polar o-phase (Pca21) Hf$_{0.5}$Zr$_{0.5}$O$_{2}$ (111) layer between two grounded Pt (111) contacts, 6 cation planes thick, ordered alloy, fcc Pt strained to fit the film, abrupt single-domain model, polarization counted from cubic fluorite, with 1/2 O added and 1/2 H added for each outermost cation at its top interface by LDA on r²SCAN+rVV10 geometries (remark: not checked against measurements; an electrode reconstructed) => Δ[(φ$_{n}$,top + φ$_{n}$,bottom)/2] between polarization states (up − down) 0.00 eV, E$_{up}$ − E$_{down}$ per unit area -0.21 J m-2